Simulation summary

* PdCu5Zn6 in Cmmm, (010) surface, 5.7 Å film: r2SCAN+D3(BJ) density of states within about 0.2 eV of the Fermi energy 0.324 states/eV per atom
* NpCu2Ge2 in I4/mmm, (100) surface, 4.0 Å film: DFT (PBEsol) theoretical band gap 0.00 eV
* hexagonal K₆CdTe₄ in P6₃mc, neutral K monovacancy (V_K) (9-fold site), 44-atom supercell, elemental reference states: DFT (PBEsol) ΔEf 2.52 eV
* Sr3Mg2 in P4/mmm, (101) surface, 12.3 Å film: r2SCAN meta-GGA WF 2.83 eV
* tetragonal La₄CuZn in P4/mmm, (110) surface plane, 10.5 Å thick layer: vdW-DF3-opt1 WF 3.06 eV
* orthorhombic Ca₂CdSb₂ in Pnma, (110) surface plane, 7.7 Å thick layer: DFT (PBEsol) electron affinity χ 3.49 eV
* hexagonal YbHg₂ in P6/mmm: HSE03 theoretical band gap 0.00 eV
* trigonal Na₂TeF₆ in P312: DFT (PBEsol) compression modulus 27 GPa
* hexagonal HfAu₂Al in P6₃/mmc, (10-10) surface plane, 11.4 Å thick layer: WC (remark: doubtful: it includes the strain energy of another functional's geometry) surface formation energy 2.01 J/m^2
* orthorhombic Sc₂WBiO₈ in Cmmm, S dopant on an O site (S_O) (next to 2 Sc and 1 W), 1 in every 16 substituted: r2SCAN meta-GGA density of states within about 0.4 eV of the Fermi energy 0.236 states/eV per atom
* trigonal Ta₂Nb₂W₇Mo in P3m1, neutral W monovacancy (V_W) (next to 4 Ta and 4 W), 36-atom supercell: AM05 density of states within about 0.4 eV of the Fermi energy 0.593 states/eV per atom
* HgZn2S3 in R3, neutral Hg vacancy (site 2 of 2), 24-atom cell, from the pure elements: r2SCAN meta-GGA ΔEf 2.90 eV
* orthorhombic Nb₂WRuO₈ in Cmmm, (010) surface plane, 6.9 Å thick layer: HSE06 hybrid DFT WF 4.84 eV
* monoclinic BaCaZn₄O₆ in C2/m: MACE-MPA-0 (machine-learned potential) polycrystalline shear modulus in the Voigt-Reuss-Hill approximation 52.31 GPa, modulus of elasticity (Hill average) 136.6 GPa, highest Γ-point phonon frequency of the simulation cell 526.6 cm^-1, Poisson's ratio (Voigt–Reuss–Hill average) 0.305, longitudinal wave velocity of the polycrystalline aggregate 5.752 km/s, polycrystalline transverse sound velocity 3.044 km/s
* CaMgPd2Si2 in P-3m1: rev-vdW-DF2 density of states within about 0.4 eV of the Fermi energy 0.400 states/eV per atom
* tetragonal TaRu₂Ge in I4/mmm, (100) surface plane, 10.3 Å thick layer: r2SCAN+SOC theoretical band gap 0.00 eV